First-principles data

tetragonal La3Cu2AmO8 (P4mm)
functional: r²SCAN+U
electronic density of states at the Fermi level N(EF): 0.32 per eV per atom

CuZn4Al (Fmmm)
functional: r2SCAN
reflectivity (450 nm): 76 %
reflectivity (550 nm): 77 %
reflectivity (633 nm): 76 %
reflectivity (650 nm): 75 %

triclinic CrV5(PO4)6 (P1)
functional: r²SCAN+U
elastic stiffness constant C24: 0.0 GPa
elastic stiffness constant C25: 9.1 GPa
elastic stiffness constant C26: -18.7 GPa
elastic stiffness constant C34: -7.4 GPa
elastic stiffness constant C35: -22.4 GPa
elastic stiffness constant C36: 0.4 GPa

orthorhombic In2HfF11 (Ibam)
functional: r2SCAN
NN F–F separation: 2.03 angstrom
minimum Hf–F interatomic distance: 2.09 angstrom
minimum In–F interatomic distance: 2.09 angstrom

trigonal KFePdF6 (P312)
functional: r²SCAN+U
formation energy per atom: -2.33 eV per atom

orthorhombic YZr2Fe (Immm)
functional: r2SCAN
Drude plasma energy ħΩ_p: 3.20 eV
RMS Fermi velocity: 3.40 ×10⁵ m/s
product of resistivity and mean free path: 17.7 ×10⁻¹⁶ Ω m²
minimum unscreened plasma frequency: 2.41 eV
maximum Drude plasma frequency: 4.07 eV
product of bulk resistivity and mean free path (ρ0λ) along the optimal axis: 12.0 ×10⁻¹⁶ Ω m²

monoclinic KLi2RhF6 (C2/c)
functional: r2SCAN
absolute value of eQV_zz/h at the lithium nucleus: 0.046 MHz
highest nuclear quadrupole resonance frequency of lithium: 0.025 MHz
Vzz(Rh): -3.44 ×10²¹ V/m²
η of the EFG at Rh: 0.10

rhombohedral Mn2ScInO6 (R3)
functional: r²SCAN+U shifted to the HSE06 gap
ordinary refractive index at 589 nm: 2.44
index of refraction along c at a wavelength of 589 nm: 3.41